Compound, Space group, System, Method, Remark, Result
ScGaAlN3, I4mm, +3% biaxial strain in the (110) plane, DFT-r2SCAN, -, mean atomic volume 10.2 Å^3/atom
monoclinic barium gallate (BaGa2O4), P21, -, SevenNet-0+D3(BJ) (machine-learned potential), without LO-TO splitting, maximum zone-center phonon frequency (no LO-TO splitting) 743 cm⁻¹